DFT results

Formula  Space group  System  Functional  Remark  Result
H adsorbed on the Si-terminated (112) surface of tetragonal WSi2 with 12.1 preadsorbed O atoms per nm²  -  1.24 nm² cell  optB88-vdW//rev-vdW-DF2  the same calculation in rev-vdW-DF2 missed its lab check on clean surfaces; the surface itself rearranges; the layer rearranges into a higher form than its reference, and a lower one may exist; may include a further rebuilding of the surface  E_form (ref. H2(g)) -0.02 eV; coverage-induced change in adsorption energy from the clean surface (positive if weaker) 0.56 eV
polar orthorhombic (Pca21) ZrO2 with Ho on 6.25% of the cation sites and compensating vacancies on 1.56% of the O sites  -  stress-free, one quasi-random Zr30Ho2O63 cell, uniform polarization reversal with the polar and spacer layers swapping roles  HSE06 on r2SCAN+rVV10 geometries  not checked against measurements  polarization switching barrier 32.4 meV per formula unit
C  Fd-3m, no. 227  Si_C-N_C complex, charge 0, spin 1/2, about Cs symmetry, nucleus: C with 4 C at 1.53 to 1.54 Å, 3.72 Å from the atom with the most spin, mean of 2 alike  hybrid DFT (HSE06)  -  ¹³C isotropic hyperfine parameter a_iso 12.7 MHz; b(¹³C) (where A∥ = a + 2b) 1.21 MHz; atomic spin population (Voronoi partitioning) 0.010 electrons; spin-up minus spin-down s occupation in the atom's PAW sphere 0.002 electrons; Np↑ − Np↓ in the atom's PAW sphere 0.005 electrons
reactant complex (RC) for the ligand-exchange reaction Ti(CH3)Cl3 + Al(C2H5)3 → Ti(C2H5)Cl3 + Al(C2H5)2(CH3) in the gas phase  -  singlet  ωB97X-D3(BJ)  -  r(Al–C) for the bond made in the reaction 3.93 angstrom; aluminum-carbon bond order from Mayer analysis for the bond that the reaction forms 0.00